Calculated properties

crystal, space group, system, functional, result
La2NiPtO6(010) surface, "P21/c, no. 14", slab thickness = 11.3 Å, GGA-PBEsol, max. atomic spin moment ms 0.874 μB
KAgReBrCl5, "P1, no. 1", -, r²SCAN, max. atomic spin moment ms 2.469 μB; mixing enthalpy with respect to P312 KAgReCl6 and P312 KAgReBr6 -1.075 meV atom⁻¹; orientationally averaged effective hole mass (harmonic average) 2.700 m₀